Simulation summary

Task: estimate the RPBE result for migration of Sn atoms through the bulk ruthenium lattice (remark: the same calculation in r2SCAN missed its lab check).
Answer: activation energy of diffusion, E_a, with any defect formation energy included 4.45 eV